Calculated properties

Crystal  Case  Method  Result
transition structure for the gas-phase conversion of MoO<sub>2</sub>Br<sub>2</sub> and SiF(OSiH<sub>3</sub>)<sub>3</sub> into MoO<sub>2</sub>BrF and SiBr(OSiH<sub>3</sub>)<sub>3</sub>  singlet path; second reactant: a molecular model of a fluoride; surface modeled: silica  ωB97X-D3(BJ)  forming Si–Br bond length 2.46 Å; Si–Br Mayer bond order (forming bond) 0.60
first-order saddle point on the gas-phase ligand-exchange pathway from MoO<sub>2</sub>Br<sub>2</sub> + SiH<sub>2</sub>Cl<sub>2</sub> to MoH(O)<sub>2</sub>Br + SiHBrCl<sub>2</sub>  singlet pathway  ωB97X-D3(BJ)  forming Si–Br bond length 2.50 Å; Si–Br Mayer bond order (forming bond) 0.62
the transition state of the gas-phase ligand exchange SiBr4 + Si2H6 → SiHBr3 + SiH3SiH2Br  singlet path  ωB97X-D3(BJ)  length of the breaking Si–Br bond 2.33 Å; Mayer bond order (MBO) of the Si–Br bond being broken 0.86; length of the breaking Si–H bond 1.67 Å; Mayer bond order (MBO) of the Si–H bond being broken 0.43; forming Si–H bond length 1.62 Å; Si–H Mayer bond order (forming bond) 0.49
homogeneous gas reaction SiBr<sub>4</sub> + SiCl<sub>2</sub> → SiBr<sub>3</sub>SiBrCl<sub>2</sub> (bond insertion)  -  ωB97X-D3(BJ)  d(Si-Br) for the reacting bond of reactant 1 2.18 Å; Mayer bond index for the Si-Br bond that reacts in the first reactant 1.26; Hirshfeld charge q_Si in reactant 1 0.25 e
the transition state of the gas-phase ligand exchange TiBr4 + SiCl4 → TiBr3Cl + SiBrCl3  singlet path  ωB97X-D3(BJ)  forming Si–Br bond length 2.46 Å; Si–Br Mayer bond order (forming bond) 0.70
the transition state of the gas-phase protolysis SiBr4 + HI → SiBr3I + HBr  singlet path  ωB97X-D3(BJ)  length of the breaking Si–Br bond 2.50 Å; Mayer bond order (MBO) of the Si–Br bond being broken 0.74; length of the breaking H–I bond 1.72 Å; Mayer bond order (MBO) of the H–I bond being broken 0.71; forming Si–I bond length 2.61 Å; Si–I Mayer bond order (forming bond) 0.78
intermediate in the aqueous cleavage of the Si-Br bond of SiH2(SiH3)-Br (a cluster model of silicon after a halogen's etch) by acid hydrolysis with H3O⁺  3 further explicit waters, etchant at 1 mol/L, associative path; at this point: adduct  B3LYP-D4/C-PCM  length of the Si–Br bond to the leaving group 2.609 Å; d(Si–O) of the new bond 1.969 Å; ∠(new ligand–central atom–leaving group) 174 deg
aqueous Si(SiH3)3-Br  before any attack on the bond shown by the dash  B3LYP-D4/C-PCM  length of the Si–Br bond to the leaving group 2.303 Å